DFT results

Au [I4/mmm], point defect Ga_Au, 1 of 36 replaced
functional: r2SCAN meta-GGA
lattice parameter a: 2.918 angstrom
lattice constant c: 4.110 angstrom
average distance from the dopant site to its 12 nearest neighbors: 2.885 angstrom
relative change in volume per atom: -0.237 %

Ni6Co6RuFe [Amm2]
functional: r2SCAN meta-GGA
E_f: 0.01 eV atom⁻¹

Sc2O2ClBr [Pmm2], two-dimensional (2D) nanosheet, 1 monolayer
functional: r2SCAN+D3(BJ)
direction-averaged hole mass m_h (harmonic mean): 1.119 mₑ

RuNbTa2 (110) [Fm-3m], 6.8-Å-thick slab
functional: GGA-PBEsol
workfunction: 4.62 eV

Ta2RuCo5 [Cmmm], W substituting for Ta, 1 in 8
functional: r2SCAN+SOC
electronic density of states near the Fermi level (within about 0.4 eV): 0.890 states/eV per atom

GaInAsSb [Pmn2_1]
functional: r2SCAN meta-GGA
calculated energy separation between the highest filled and lowest empty states: 0.000 eV

Y4Rh3Pd [P4/mmm], neutral Rh-on-Pd antisite, 32-atom cell
functional: optB88-vdW
electronic density of states near the Fermi level (within about 0.4 eV): 0.514 states/eV per atom

SrLaGa2 [P21/m]
functional: HSE06 hybrid DFT
remark: doubtful: it includes the strain energy of another functional's geometry
E_f: -0.57 eV atom⁻¹

SrBaSi (110) [F-43m], 8.2-Å-thick slab
functional: r2SCAN meta-GGA
surface formation energy: 0.57 J m⁻²

CaPb [P4/mmm], (110) surface, 5.0 Å film
functional: r2SCAN+SOC
calculated band gap: 0.00 eV

Ni3Ti3GeSi2, slab cut parallel to the (10-10) plane, thickness t ≈ 10 Å (ordered-cell indices)
functional: HSE06 hybrid DFT
workfunction: 3.60 eV

SrIn2I4 [C2/m], (100) surface, 12.2 Å film
functional: DFT-LDA
remark: doubtful: it includes the strain energy of another functional's geometry
surface formation energy: 0.09 J m⁻²

In2Co, slab cut parallel to the (101) plane, thickness ~8 Å, Ir replacing the outermost Co atoms
functional: r2SCAN meta-GGA
magnetic moment: 0.16 Bohr magnetons per atom

Sn4PdIr2 (10-11) [R-3m], 3.6-Å-thick slab
functional: r2SCAN+D3(BJ)-ATM
remark: doubtful: it includes the strain energy of another functional's geometry
surface formation energy: 1.11 J m⁻²

In2Al3PAs4 [Cm]
functional: TM
remark: doubtful
conduction-band effective mass: 0.11 mₑ

V2Mg3O8 (0001) [R-3m], 4.6-Å-thick slab
functional: GGA-PBEsol
calculated smallest direct gap: 0.527 eV
measured: bulk V2Mg3O8 (Cmce): optical gap = 3.85 eV (fundamental absorption boundary, optical absorption)

Pb8S7Se [Cmmm], point defect Pb_S[0] (site 1 of 3), calculated in a cell of 32 atoms
functional: HSE06 hybrid DFT
calculated energy separation between the highest filled and lowest empty states: 0.000 eV

Rh3La4 [I-43d], point defect V_Rh[0], Rh-rich limit, 28-atom supercell
functional: GGA-PBEsol
energy of formation: 1.13 eV

Zn2SiF8 (100) [C2/m], 8.7-Å-thick slab
functional: mBEEF
remark: doubtful: it includes the strain energy of another functional's geometry
surface formation energy: 0.57 J m⁻²

Ga2Ti5N3 [R-3m], point defect Hf_Ti (site 1 of 3), Hf doping level: 6.67%
functional: v2-sregTM
electronic density of states near the Fermi level (within about 0.4 eV): 0.460 states/eV per atom

Mn2YPN (100) [Cmcm], 7.1-Å-thick slab
functional: GGA-PBEsol
magnetic moment: 0.51 Bohr magnetons per atom

velikite (SnHgCu2S4), point defect As_Sn, 1 of 4 replaced
functional: rMS-RPBEl
calculated energy separation between the highest filled and lowest empty states: 0.000 eV

GaAl5P2As4 [C2]
functional: GFN1-xTB (tight binding)
ΔE_mix vs. Immm Al3PAs2 and Immm Ga3PAs2: -18.39 meV/atom

WAs2 [C2/m], Ge substituting for As (6-fold site), 1 in 24
functional: OFR2
electronic density of states near the Fermi level (within about 0.4 eV): 0.399 states/eV per atom